Task: estimate the r2SCAN on HSE06 geometries result for vanadium incorporated on the Ga sublattice in monoclinic IGZO (InGaZnO4) [P2/m] (Ga and Zn ordered in rows, charge +1, spin 1/2, about Cs symmetry, nucleus: In with 6 O at 2.14 to 2.22 Å, 3.63 Å from the atom with the most spin, mean of 2 alike) (remark: the isotropic part lacks core polarization).
Answer: isotropic hyperfine coupling constant a_iso for ¹¹⁵In 71.8 MHz and anisotropic ¹¹⁵In hyperfine interaction constant b (A∥ = a + 2b) 2.36 MHz

Task: estimate the r2SCAN on HSE06 geometries result for O_i in bixbyite indium sesquioxide [Ia-3] (charge +1, spin 1/2, about C1 symmetry, nucleus: In with 6 O at 2.13 to 2.25 Å, 4.85 Å from the atom with the most spin) (remark: the isotropic part lacks core polarization).
Answer: isotropic hyperfine coupling constant a_iso for ¹¹⁵In -8.57 MHz and anisotropic ¹¹⁵In hyperfine interaction constant b (A∥ = a + 2b) 0.76 MHz